DFT results

CdMnTe2 (P-3m1), (11-20) surface, 8.3 Å film / revPBE / highest spin moment of any atom 4.597 μB
ordered InP0.5Sb0.5 (R3m, no. 160) / GGA-PBEsol / density of states N(E) averaged over approximately E_F ± 0.4 eV 0.064 states/eV per atom
L1₀-ordered AgAu / EAM (force field) / atomic volume 16.8 Å³ per atom
Ni2Fe3 (I4/mmm, no. 139), (110) surface plane, d_slab = 5.3 Å / r²SCAN / work function 4.51 eV
InGaAs2 (P3m1), Sn substituting for As (next to 1 Ga and 3 In), 1 in 18 / GGA-PBE / length of lattice vector a 4.217 angstrom / lattice parameter c 7.024 angstrom / doped-site bond distance d_avg, averaged over the 4 nearest neighbours 2.722 angstrom / relative change in volume per atom 1.188 %
Hf3ZrO8 (I-42m), neutral O vacancy (next to 1 Hf and 1 Zr), 24-atom cell, from the pure elements / MACE-MPA-0 (machine-learned potential) / formation enthalpy 5.77 eV
Mo3WTa (Cm, no. 8), (010) surface plane, d_slab = 8.9 Å / r²SCAN (remark: doubtful: it includes the strain energy of another functional's geometry) / specific surface energy 3.11 J m-2
pyrite-type germania, (001) surface plane, d_slab = 4.8 Å / r²SCAN / IP 7.87 eV
MoHfN2 (P-6m2, no. 187) / GGA-PBEsol / atomic volume 12.4 Å³ per atom
epsilon-InSe (P-6m2), sheet, 1 layer / PBEsol+D3(BJ) / IP 5.99 eV
HfSnO4 (I41md) / GGA-PBEsol / ΔE_f -2.67 eV/atom
Co3Fe3Si2 (R3m, no. 160), As-for-Si substitution (next to 5 Co and 3 Fe), As doping level: 25% / GGA-PBEsol / length of lattice vector a 3.937 angstrom / lattice parameter c 19.35 angstrom / doped-site bond distance d_avg, averaged over the 8 nearest neighbours 2.434 angstrom / relative change in volume per atom 1.661 %
PdTeSe (P3m1, no. 156), (11-20) surface plane, d_slab = 3.9 Å / GGA-PBEsol / specific surface energy 0.57 J m-2
TaSbO5 (Amm2, no. 38) / GGA-PBE / calculated largest E_g near the Fermi energy 1.021 eV / calculated HOMO-LUMO gap 1.021 eV
ordered Ta0.5Nb0.5C (P4/mmm, no. 123), (110) surface plane, d_slab = 8.9 Å / GGA-PBE (remark: doubtful) / density of states N(E) averaged over approximately E_F ± 0.2 eV 0.422 states/eV per atom
RuCo3Ni2 (Pmmm), (110) surface, 6.1 Å film / r²SCAN (remark: doubtful) / work function 5.02 eV
Mn2SiGe (P21), (001) surface, 9.2 Å film / r²SCAN (remark: doubtful: it includes the strain energy of another functional's geometry) / specific surface energy 1.55 J m-2
Sn4Ag6Cd5Li (Fmm2, no. 42) / GGA-PBE / atomic volume 21.4 Å³ per atom
GaInSSe (R3m, no. 160), free-standing 2D crystal, number of layers: 3 / PBE+D3(BJ) (remark: doubtful) / conduction band minimum below the vacuum level 4.77 eV
ordered Ga0.5Al0.5Sb (Cm, no. 8) / r²SCAN (remark: doubtful) / Fermi-surface average of v_F 9.287 10⁵ m/s
Ge2ScBiSeTe4 (Cm, no. 8) / GGA-PBEsol / ΔE_f -0.41 eV/atom
AlPN2 (C2/m, no. 12), free-standing 2D crystal, number of layers: 2 / rev-vdW-DF2 / conduction band minimum below the vacuum level 4.44 eV
ordered Hf0.5Ti0.5Ge (Amm2, no. 38), (010) surface plane, d_slab = 5.8 Å / LDA / density of states N(E) averaged over approximately E_F ± 0.2 eV 0.819 states/eV per atom
ordered Al0.5Ga0.5N (P4/mmm, no. 123) / GGA-PBE / atomic volume 9.2 Å³ per atom
ordered ZnS0.5Se0.5 (P3m1, no. 156), neutral S-on-Se antisite defect (site 2 of 2), simulation box of 32 atoms / HSE06@PBE / calculated largest E_g near the Fermi energy 2.377 eV / calculated HOMO-LUMO gap 2.377 eV
Pb3BrI5 (P3m1, no. 156) / revTPSS / calculated largest E_g near the Fermi energy 2.299 eV / calculated HOMO-LUMO gap 2.299 eV
MgGeCS (Pmm2, no. 25) / r²SCAN (remark: doubtful) / direction-averaged hole mass m_h (harmonic mean) 0.781 m_e
HfZrO4 (Pc), (010) surface, 5.2 Å film / GGA-PBE (remark: doubtful: the cells may differ in a second way, such as a distortion that only some of them made, so their differences needn't come from the stated change) / conduction band minimum below the vacuum level 3.49 eV
3R-MoSe2 (R3m), sheet, 4 layers / HSE06@PBE / calculated E_g^dir 1.787 eV [expt.: bulk MoSe2 (2H, P63/mmc): smallest direct gap 1.6 eV]
B2 NiMn (Pm-3m), (110) surface, 4.1 Å film / WC / work function 4.40 eV
CuAg (P4/nmm, no. 129), (001) surface plane, d_slab = 21.5 Å / LDA / density of states N(E) averaged over approximately E_F ± 0.2 eV 0.294 states/eV per atom
NaScSTe (R3m), (11-20) surface, 6.0 Å film / GGA-PBEsol / specific surface energy 0.72 J m-2